DFT results

With r2SCAN meta-GGA, we obtain for Sc2TeO6 [P4_2/mnm] (temperature: 300) a κ_L along the highest-κ direction at 300 K (r2SCAN, BTE) of 18.71 W/mK, a lattice contribution to the thermal conductivity at 300 K (directional average, single isotope per element, r2SCAN + BTE) of 18.57 W/mK, a Γ_4ph/Γ_total of heat-carrying phonons at 300 K (r2SCAN, BTE) of 3.1 %, a phonon mean-free-path at a normalised accumulated thermal conductivity of 0.5 at 300 K (Peierls–Boltzmann equation, r²SCAN) of 70.6 nm, a lattice contribution to the thermal conductivity along a at 300 K (Boltzmann transport, r2SCAN functional) of 18.11 W/mK and a b-axis lattice thermal conductivity at 300 K from the Boltzmann transport equation with r2SCAN of 18.11 W/mK. With derived from AMSET without the carriers' screening of phonons (r2SCAN's bands fitted to HSE06's, with spin-orbit coupling), and from the phonons' Boltzmann equation (r2SCAN), we obtain for Mg2Cd3TeS4 [I-4m2] a ZT_max (n-type, T = 900 K, κ_ph scaled from 300 K) of 0.24. Calculations on LiTa3O8 [P2_1/c] with HSE06 hybrid DFT yield a total magnetic moment per atom of 0.00 μB per atom. Calculations on Cd3MnTe4 [Pmm2] with Boltzmann equation in r2SCAN+rVV10 (remark: without scattering by spins) yield a ratio of κ_L in the most conductive direction to that in the least conductive at 300 K (Boltzmann transport, r²SCAN) of 1.21, a smallest eigenvalue of the κ_L tensor at 300 K (r2SCAN-BTE) of 3.46 W/mK and a direction-averaged lattice thermal conductivity κ_L at 300 K from dispersion-corrected r2SCAN of 3.72 W/mK. Calculations on InRuO4 [P2_1/c] with r2SCAN meta-GGA yield a formation energy of -1.37 eV atom⁻¹. Calculations on BaGeSi3O9 [P-6c2] with r2SCAN meta-GGA (remark: without LO-TO splitting) yield a highest Γ-point phonon frequency of 1147 cm^-1. With HSE06 with spin-orbit coupling, on the junction's k-mesh, we obtain for CuCdGaS3 [Cc] (donors: 5, acceptors: 5, bias: 0.3) a calculated SOC-included band gap of the junction's host crystal of 1.75 eV. Calculations on CaNi2Si [P63/mmc] with r2SCAN, from the Fermi surface yield an average plasma frequency ω_p of 5.36 eV. With r2SCAN meta-GGA, we obtain for the (001) surface of TaSiAs [P4/nmm] a surface energy of 0.93 J/m2. With r2SCAN, with independent particles, we obtain for Sr3CuZn2 [Pnma] a k (film, λ = 365 nm) of 1.75 and an optical constant n of the film at a wavelength of 365 nm of 0.90. Calculations on SrMgBi2 [I4/mmm] with r2SCAN meta-GGA yield a shear modulus G of 24 GPa and an elastic modulus of 59 GPa. With r2SCAN meta-GGA, we obtain for Rh2UO6 [P4_2/mnm] a bulk modulus B of 224 GPa. With r2SCAN+rVV10, we obtain for a (210)-oriented surface of Cs2HgAsI6 [Fm-3m] a work function of 4.74 eV. Calculations on monoclinic InNbO4 (temperature: 300) with HSE06 hybrid DFT yield a component of the lattice thermal conductivity tensor along c at 300 K (DFT-HSE06, BTE) of 11.63 W/mK. Calculations on MgV3O9 [C2/c] with r2SCAN+U yield a formation energy of -2.26 eV atom⁻¹. Calculations on ZrNb2H6 [Immm] with r2SCAN, from the Fermi surface yield an average plasma frequency ω_p of 4.08 eV. With r2SCAN meta-GGA, we obtain for tetragonal Pt2Si a √⟨v_F²⟩ of 11.64 10⁵ m/s, a plasma frequency ω_p along a of 6.21 eV, an unscreened plasma frequency along b of 6.21 eV and a c-axis plasma energy ħω_p of 9.22 eV. With r2SCAN+rVV10, we obtain for AuAsS [Pca21] a κ_L along the highest-κ direction at 300 K (r2SCAN, BTE) of 20.77 W/mK. Calculations on Sc2OsAu [Fm-3m] with r2SCAN meta-GGA yield a formation energy of -0.63 eV atom⁻¹. With r2SCAN, contact part, we obtain for LaFeRhSi2 [P4/nmm] (element: Fe) a contact contribution to the magnetic hyperfine field at the Fe site of 5.5 T. With DD-RSH-CAM with spin-orbit coupling, we obtain for Sr3Al3Ge2SbO14 [P321] a calculated band gap E_g of 7.59 eV. Calculations on the (321) surface of MgSi2 [P4332] with r2SCAN meta-GGA (remark: perhaps lowered by a distortion) yield a surface energy of 0.40 J/m2. Calculations on Ca2LuRuO6 [P21/c] with r2SCAN meta-GGA yield a cell volume per atom of 12.4 Å3/atom. With r2SCAN meta-GGA, we obtain for C49 TiGe2 a formation energy of -0.40 eV atom⁻¹.